Simulation summary

harmonic transition-state theory on rev-vdW-DF2 run on the reaction Mo((CH3)3CN)2(N(CH3)2)2* → Mo((CH3)3CN)(N(CH3)2)2* + (CH3)3CN* on Mo(110) precovered with 4.6 CO per nm², 1.75 nm² cell (remark: this method missed its lab check on clean surfaces' barriers; any barrier to entering the layer is left out; may be too fast, as any rise to the separated fragments isn't counted) finished: log10 of the unblocked reaction probability per gas-surface encounter at 300 °C (no blocking by the layer) = 0.0
harmonic transition-state theory on optB88-vdW//rev-vdW-DF2 run on reaction Ir(MeCp)(chd)* → Ir(cyclo[C(CH2)CHCHCHCH])(chd)* + H* on Ir(211) precovered with 7.7 O per nm², 1.82 nm² cell, chd: 1,3-cyclohexadiene (remark: the same calculation in rev-vdW-DF2 missed its lab check on clean surfaces' barriers; may be too fast, as any rise to the separated fragments isn't counted) finished: log10 of the unblocked reaction probability per gas-surface encounter at 300 °C (no blocking by the layer) = 0.0
harmonic transition-state theory on rev-vdW-DF2 run on CH3OH* dissociation into CH2OH* + H* on the Rh(111) surface at an acac coverage of 1.9 nm⁻², 1.57 nm² cell, acac: acetylacetonate (remark: this method missed its lab check on clean surfaces' barriers; the barrier may be too high, as the path starts above the reactants' lowest state; any barrier to entering the layer is left out) finished: log10 of the unblocked reaction probability per gas-surface encounter at 300 °C (no blocking by the layer) = -1.6
harmonic transition-state theory on RPBE//rev-vdW-DF2 run on reaction Ru(C6H6)(tmm)* → Ru(tmm)* + C6H6* on Ru(0001) precovered with 7.5 CO per nm², 1.59 nm² cell, tmm: trimethylenemethane (remark: any barrier to entering the layer is left out; DFT didn't follow the whole path; may be too fast, as any rise to the separated fragments isn't counted) finished: log10 of the unblocked reaction probability per gas-surface encounter at 300 °C (no blocking by the layer) = -24.5